* TiCrN$_{2}$ [P4/mmm]: PBEsol+SOC (remark: doubtful: it includes the strain energy of another functional's geometry) TiN–CrN mixing energy (Fm$\bar{3}$m endmembers as reference) -49.09 meV atom⁻¹